Computed values

RPBE on rescaled rev-vdW-DF2 geometries run on hydrogen outdiffusion at the ruthenium (0001) surface, θ_H = 15.7 nm⁻² (9 atoms/cell), least-bound atom, IS: lowest minimum at depth 2.15–4.3 Å, FS: lowest subsurface minimum at depth ≤ 2.15 Å, rest of the adlayer still adsorbed (remark: not checked against measurements; not the effective barrier, as the route passes a lower minimum that would trap the atom) finished: energy of the saddle point relative to the starting site, without zero-point energy = 0.65 eV
BEEF-vdW on rescaled rev-vdW-DF2 geometries run on fluorine outdiffusion at the iridium (111) surface, the most weakly bound atom of an adsorbed layer of 10.3 F atoms/nm² (6 per cell), with the others left on the surface, from its most stable site 2.15 to 4.3 Å deep to that on the surface (remark: not checked against measurements; the saddle leads to a state with a displaced host atom; not the effective barrier, as the route passes a lower minimum that would trap the atom) finished: energy of the saddle point relative to the starting site, without zero-point energy = -0.02 eV
RPBE on rescaled rev-vdW-DF2 geometries run on nitrogen ingress at the Si/Ti-terminated (210) face of TiSi, axes b < c < a, the most weakly bound atom of an adsorbed layer of 10.3 N atoms/nm² (10 per cell), with the others left on the surface, from its most stable site on the surface to that up to 2.15 Å deep (remark: not checked against measurements; the layer reconstructs the surface, and other reconstructions may be lower; metastable, as a structure with one of the layer's atoms under the surface lies lower; not the effective barrier, as the route passes a lower minimum that would trap the atom) finished: energy of the saddle point relative to the starting site, without zero-point energy = 1.71 eV
RPBE on rescaled rev-vdW-DF2 geometries run on F diffusion into the stepped Rh(211) surface, 1.4 F/nm², most stable site at depth ≤ 2.15 Å → most stable site at 2.15–4.3 Å depth (remark: not checked against measurements; a host atom moved far off its site; the saddle leads to a state with a displaced host atom; not the effective barrier, as the route passes a lower minimum that would trap the atom) finished: energy of the saddle point relative to the starting site, without zero-point energy = 1.36 eV
BEEF-vdW on rescaled rev-vdW-DF2 geometries run on outward migration of nitrogen at the Ni/Si-terminated (010) surface of NiSi, b < a < c setting, least strongly bound atom of a 10.4 nm⁻² N adlayer (6/cell), the rest staying adsorbed, lowest-energy site 2.15–4.3 Å deep → lowest-energy site ≤ 2.15 Å deep (remark: not checked against measurements; a whole plane shifted sideways, so it may depend on the slab's size; not the effective barrier, as the route passes a lower minimum that would trap the atom) finished: energy of the saddle point relative to the starting site, without zero-point energy = 0.86 eV
RPBE on rescaled rev-vdW-DF2 geometries run on S migration (inward) at tetragonal WSi₂(112) (Si termination), 1.2 S/nm², most stable site at depth ≤ 2.15 Å → most stable site at 2.15–4.3 Å depth (remark: not checked against measurements; metastable, as a structure with a displaced host atom lies over 1 eV lower; a lower route may have been missed; the saddle leads to a state with a displaced host atom; not the effective barrier, as the route passes a lower minimum that would trap the atom) finished: energy of the saddle point relative to the starting site, without zero-point energy = 2.11 eV
r2SCAN+rVV10 on rescaled rev-vdW-DF2 geometries run on O out-diffusion at Si-terminated TaSi₂(101̄2), θ_O = 4.9 nm⁻² (5 atoms/cell), least-bound atom, IS: lowest minimum at depth 2.15–4.3 Å, FS: lowest subsurface minimum at depth ≤ 2.15 Å, rest of the adlayer still adsorbed (remark: not checked against measurements; not the effective barrier, as the route passes a lower minimum that would trap the atom) finished: energy of the saddle point relative to the starting site, without zero-point energy = 0.40 eV
BEEF-vdW on rescaled rev-vdW-DF2 geometries run on outward diffusion of N at the Si-terminated tetragonal MoSi2(112) surface, 1.2 N atoms/nm², from its most stable site 2.15 to 4.3 Å deep to that up to 2.15 Å deep (remark: not checked against measurements; not the effective barrier, as the route passes a lower minimum that would trap the atom) finished: energy of the saddle point relative to the starting site, without zero-point energy = 0.31 eV
rev-vdW-DF2 run on inward diffusion of O at the Al-terminated (110) surface of the γ phase of TiAl, indices of the four-atom cell, the most weakly bound atom of an adsorbed layer of 4.4 O atoms/nm² (3 per cell), with the others left on the surface, from its most stable site up to 2.15 Å deep to that 2.15 to 5 Å deep (remark: not checked against measurements; the shallow and deep sites lie at nearly one depth; not the effective barrier, as the route passes a lower minimum that would trap the atom) finished: energy of the saddle point relative to the starting site, without zero-point energy = 1.03 eV
BEEF-vdW on rescaled rev-vdW-DF2 geometries run on S diffusing outward at the Co(0001) surface in the ferromagnetic state, 2.1 sulfur atoms per square nanometre, from its most stable site 2.15 to 4.3 Å down to its most stable site on the surface (remark: not checked against measurements; metastable, as a structure with a displaced host atom lies lower; the saddle leads to a state with a displaced host atom; not the effective barrier, as the route passes a lower minimum that would trap the atom) finished: energy of the saddle point relative to the starting site, without zero-point energy = 0.13 eV